At the DFT (r2SCAN) level, scandium iron boride (Sc2FeB6) (Pbam, #55) shows a Sc 3d electron count per atom (filled states) of 1.8, an occupied Sc 3d band center relative to the Fermi level of -3.58 eV, a Fe 3d electron count per atom (filled states) of 6.8, an occupied Fe 3d band center relative to the Fermi level of -2.36 eV, a B 2p electron count per atom (filled states) of 2.6 and an occupied B 2p band center relative to the Fermi level of -4.75 eV.